Computed values

Compound & Space group & System & Functional & Remark & Result \\
\hline
CrAlB3 (010) surface & Cm, #8 & film thickness 7.3 Å & LDA & doubtful & work function 4.48 eV \\
wurtzite BN & - & P substituting for N, 1 of 18 replaced & PBE & - & lattice constant a 2.597 Å; lattice constant c 4.298 Å; mean distance from the doped site to its 4 nearest neighbours 1.793 Å; change in volume per atom 5.083 % \\
SnGeSi6 & P-42m & Sb substituting for Ge, 1 in 4 & LDA & - & substitution energy 0.84 eV \\
Al3As2Sb & P3m1 & neutral Al vacancy (site 3 of 6), 48-atom cell & LDA & doubtful & net spin moment of the cell 0.057 μB; largest spin moment on one atom 0.005 μB \\
C49 TiSi2 (100) surface & - & film thickness 5.3 Å & PBEsol & - & surface energy 2.32 J/m² \\
BiSbTe3 & C2/m, #12 & - & PET-OMAD-S+D3(BJ) (machine-learned potential) & - & formation energy -0.17 eV per atom \\
Al3In2Ga3N8 & P-4, #81 & - & MACE-MPA-0 (machine-learned potential) & - & elastic constant C44 134.2 GPa; highest zone-centre vibration of the computed cell 744.5 cm⁻¹; energy of mixing from In5Ga3N8 and Al5Ga3N8 in the P-4 structure 32.18 meV/atom; Poisson's ratio (Hill average) 0.270; Vickers hardness (empirical estimate) 14.03 GPa; longitudinal speed of sound in a polycrystal 7.411 km/s \\
HgCd2S2Se & P3m1, #156 & - & PET-OMat-S (machine-learned potential) & - & formation energy -0.48 eV per atom \\